Simulation summary

When CSi4Sn [Imm2, No. 44] (-3.6% biaxial strain parallel to (001)) is calculated with PET-OMAD-S (machine-learned potential), the cell volume per atom is 17.6 Å³/atom.